Simulation summary

## SbInO₃ (Pnma, No. 62)
LAK results
electron effective mass: 0.71 electron masses

## Hf₃S₅Se (Cm, No. 8)
r2SCAN results
remark: doubtful
electron effective mass: 0.59 electron masses

## InTlF₆ (R3̄, No. 148), lattice fixed to that of InRhF₆
mBEEF results
electron effective mass: 0.55 electron masses

## SnZnSSe (P3m1, No. 156)
r2SCAN+rVV10 results
electron effective mass: 0.57 electron masses

## MgCu₂SiS₄ (Pmn2₁, No. 31), +1% (001) biaxial strain
r2SCAN results
electron effective mass: 0.28 electron masses

## Xe (Im3̄m, No. 229)
HSE06+D3 results
electron effective mass: 0.45 electron masses

## Cd₂ZnC₁₀N₄O₈H₁₄Cl₄ (P1̄, No. 2)
r2SCAN+rVV10 results
remark: doubtful
electron effective mass: 6.22 electron masses

## Bi₃AsTe₆ (R3m, No. 160)
LDA results
remark: doubtful: the gap is so narrow that the bands may be inverted
electron effective mass: 0.10 electron masses